Simulation summary

C14H14O2S [Pc] by r2SCAN+rVV10 => electron effective mass me* along the b direction 3.7 mₑ, electron mass 8° off the c-axis 15 mₑ, me* (8° from a*) 47 mₑ
YPdSn2 [P4/nmm] by DFT-r2SCAN (remark: metallic, and in good metals electrons carry most of the heat) => B/G 3.04, longitudinal sound velocity 4.04 km/s, transverse sound velocity 1.93 km/s, Debye sound velocity vD 2.17 km/s, T_Debye 226 K, κL,min 0.54 W/m-K
RaCe2EuO6 [Pmc2_1] by DFT-r2SCAN => ρλ product along the least favorable axis 750 ×10⁻¹⁶ Ω m², current spin polarization 100 %
BaGdB12 [P4/mmm] by DFT-r2SCAN => shortest B–B distance 1.64 Å, nearest-neighbour bond length d(Gd–B) 3.04 Å, nearest-neighbour bond length d(Ba–B) 3.08 Å
C38H30N2O2 [P-1] by r2SCAN+rVV10 => average C Bader charge 0.01 e, average H Bader charge 0.10 e, average O Bader charge -1.15 e, average N Bader charge -0.55 e
Cs2NaAg3F12 [R-3] by DFT-r2SCAN => heat of formation -1.92 eV/atom
NaMo2O2Cl6 [C2/m] by r2SCAN+U+rVV10 => nearest-neighbour bond length d(Mo–O) 1.88 Å, nearest-neighbour bond length d(Mo–Cl) 2.36 Å, nearest-neighbour bond length d(Na–Cl) 3.00 Å
ordered RhSb0.25As0.75 [Pm] by DFT-HSE06 => calculated Eg (with SOC) 0.00 eV
ScRh2PtB [P4/mmm] by DFT-r2SCAN => lightness in the CIE L*a*b* color space 80, a* (CIELAB colour) -3, yellowness (b*) 0.00, chroma in the CIE L*a*b* colour space 3
Ba2Co9O14 [R-3] by r2SCAN+U => B/G 2.84, longitudinal sound velocity 6.06 km/s, transverse sound velocity 2.97 km/s, Debye sound velocity vD 3.34 km/s, T_Debye 448 K, κL,min 1.4 W/m-K
Sc2RuInC [P4/mmm] by DFT-r2SCAN => calculated VBM–CBM gap 0.00 eV
CsErZnTe3 [Cmcm] by r2SCAN+rVV10 => shear elastic modulus 15.5 GPa, modulus of elasticity in tension 38.1 GPa, Poisson's ratio (μ) 0.23, D_calc 5.91 g/cm^3, hydrostatic bulk modulus 22.3 GPa, universal anisotropy index A^U 1.1 [observed: density = 5.916 g/cm³ (orthorhombic, 153 K, calculated from X-ray cell)]